First-principles data

HISS predicts that B on Si's site with added H near the interface of amorphous SiO2 on amorphous InGaZnO4 (model 2) (3.0 Å into the amorphous SiO2 from interface 1) (remark: one site in one model; shallow levels aren't counted) has a lowest-formation-energy charge state across the whole amorphous InGaZnO₄ band gap of 0.00 e.
HISS predicts that near-interfacial V_O in an amorphous HfO₂/InGaZnO₄ bilayer, both layers amorphous (d = 1.8 Å from interface 1 into a-HfO₂, local coordination 3 × Hf) (remark: one site in one model; shallow levels aren't counted; a lower structure may be missing) has a lowest-formation-energy charge state across the whole amorphous InGaZnO₄ band gap of 2 e.
HSE06 predicts that near-interfacial V_O in an amorphous Al₂O₃/InGaZnO₄ bilayer, both layers amorphous (distance to interface 1 = 1.2 Å, in a-Al₂O₃, nearest neighbors 2 × Al, 1 × Ga) (remark: one site in one model; shallow levels aren't counted; includes a wider rearrangement of the stack; a lower structure may be missing) has a lowest-formation-energy charge state across the whole amorphous InGaZnO₄ band gap of 2 e.